DFT results

formula; space group; system; functional; remark; result; experimental value
InCu2; P-3m1; -; GGA-PBE; -; formation energy 0.23 eV/atom; InCu2 (η, P63/mmc): formation enthalpy -24 kJ/mol
BiCuO3; #167; at a pressure of 6 GPa; GGA-PBEsol; -; volume 12.4 Å³/atom; -
InCdAgSb2; #36; under biaxial strain of +1% in the (001) plane; GGA-PBE; -; volume 26.6 Å³/atom; -
CHfSiO6; #1; under biaxial strain of +2% in the (100) plane; SCAN; -; hole mass (harmonic mean over directions) 2.485 m_e; -
TiZrPb2O6; #160; -; r²SCAN; doubtful: it includes the strain energy of another functional's geometry; energy relative to the I4mm structure -0.58 meV/atom; -
PbSrP; #187; -; GGA-PBE; -; "density of states within about 0.2 eV of the Fermi level 0.324 states/eV per atom; mean Fermi velocity 6.585 10⁵ m/s"; -
GaAlIn4Sb6; #156; under biaxial strain of -0.8% in the (0001) plane; GGA-PBE; -; strain normal to the (0001) plane 0.444 %; -
CdZnPbO4; Pmma; -; GGA-PBE; -; "density 7.540 g/cm³; mean distance to the nearest neighbour 2.091 Å; lattice constant a 6.358 Å; lattice constant b 3.415 Å; lattice constant c 9.108 Å; mean distance from the Pb site to its 6 nearest neighbours 2.242 Å"; -
n = 2 Ruddlesden–Popper Ti2Sr3O7; -; -; GGA-PBE; -; computed smallest direct gap 2.171 eV; -
Pt4CoFe3; #12; +0.5% [001] uniaxial strain; PET-OMat-S (machine-learned potential); -; "energy relative to the unstrained cell 0.287 meV/atom; uniaxial stress, positive in tension 1.276 GPa"; -
Zr3Si2; #127; -; PET-OMat-S (machine-learned potential); -; volume 18.7 Å³/atom; -
Co8MoNb2Ta; #160; under biaxial strain of -2% in the (0001) plane; GGA-PBEsol; -; volume 11.7 Å³/atom; -